crystal; space group; case; theory; remark; result; experiment
TaMoN2; P-3m1; -; SevenNet-l3i5 (machine-learned potential); -; bulk modulus B 237 GPa; -
LiBiBr4; C2/m; sheet, 2 layers; PBE+D3(BJ); -; "average nearest-neighbor distance ⟨dNN⟩ 2.784 Å; thickness between the outermost atoms 9.779 Å; mean interlayer distance 6.371 Å"; -
W3GeSi5; Fmm2; -; PET-OMat-S (machine-learned potential); -; lowest Γ-point phonon frequency excluding acoustic modes (imaginary reported as negative) 121.7 cm⁻¹; -
Hf3S4Se2; C2/m; sheet, 1 ML; PBE+D3(BJ); -; "average nearest-neighbor distance ⟨dNN⟩ 2.566 Å; thickness between the outermost atoms 3.263 Å; cell length a 3.658 Å; unit cell dimension b 18.98 Å"; -
ordered Sr0.5Ca0.5; Pmma; -; RPBE; doubtful: it includes the strain energy of another functional's geometry; mixing energy relative to Sr and Ca in the P63/mmc structure 12.38 meV atom⁻¹; -
(11-20)-oriented wurtzite Si0.5Ge0.5 surface; P63mc; 9.8-Å-thick slab passivated with hydrogen; HSE06@PBE; -; calculated band gap Eg 1.93 eV; Si0.5Ge0.5 (alloy, amorphous): optical gap 1.43 eV (film, hydrogenated a-Si,Ge:H, about 50 at.% Ge, magnetron sputtered, Tauc plot)
CsScMoWO8; P3m1; -; GGA-PBE; -; calculated band gap Eg 3.81 eV; -
Y3InP3N; P4/mmm; -; SevenNet-0 (machine-learned potential); -; V/N 21.3 A^3/atom; -